{"compound": "Rb2NiF4", "space_group": "I4/mmm", "method": "r²SCAN+U", "energy difference ΔE = E(AFM) − E(FM) with both states in the same structure [meV per magnetic atom]": -44.5, "change in E_AFM − EFM per 1% volume expansion [meV per magnetic atom]": 1.04, "ferromagnetic moment size normalised to that in the antiparallel configuration": 1.01, "excess volume ΔV/V of the FM configuration over the antiparallel configuration [%]": 0.30}
{"compound": "delafossite CuFeO2", "space_group": "R-3m", "method": "r²SCAN+U", "energy difference ΔE = E(AFM) − E(FM) with both states in the same structure [meV per magnetic atom]": -11.2, "change in E_AFM − EFM per 1% volume expansion [meV per magnetic atom]": 0.25, "excess volume ΔV/V of the FM configuration over the antiparallel configuration [%]": 0.06, "ferromagnetic moment size normalised to that in the antiparallel configuration": 1.02, "unsigned change in the stabilisation energy of parallel over antiparallel spins under +1% volumetric strain [meV per magnetic atom]": 0.25, "absolute volumetric strain at which the two magnetic states would have equal energy [%]": 39.7}
{"compound": "Zr2Re3Fe", "space_group": "R-3m, No. 166", "method": "r2SCAN", "energy difference ΔE = E(AFM) − E(FM) with both states in the same structure [meV per magnetic atom]": 25.7, "change in E_AFM − EFM per 1% volume expansion [meV per magnetic atom]": 0.75, "excess volume ΔV/V of the FM configuration over the antiparallel configuration [%]": 0.05, "ferromagnetic moment size normalised to that in the antiparallel configuration": 1.08}
{"compound": "LiCrTe2", "space_group": "Fd-3m", "method": "r2SCAN", "energy difference ΔE = E(AFM) − E(FM) with both states in the same structure [meV per magnetic atom]": 20.8, "change in E_AFM − EFM per 1% volume expansion [meV per magnetic atom]": 0.70, "excess volume ΔV/V of the FM configuration over the antiparallel configuration [%]": 0.28, "ferromagnetic moment size normalised to that in the antiparallel configuration": 1.01}